First-principles data

Crystal & Symmetry & Case & Method & Average lattice thermal conductivity at 600 K from the Boltzmann transport equation (PBEsol) [W/(m·K)] & Phonon thermal conductivity κ$_{ph}$ in the direction where it is lowest, from the Boltzmann equation with the PBEsol functional at 600 K [W/(m·K)] & max/min anisotropy ratio of κ$_{lat}$ at 600 K from Boltzmann transport calculations using the PBEsol functional & Mean relative phonon linewidth at 600 K (BTE, PBEsol) [%] & Relative contribution of phonon coherences to the lattice thermal conductivity at 600 K (BTE, PBEsol) [%] \\
\hline
monoclinic LaTaO4 & P21/c & temperature: 600 & Boltzmann equation in PBEsol & 1.84 & 1.37 & 1.82 & 6.30 & 41.00 \\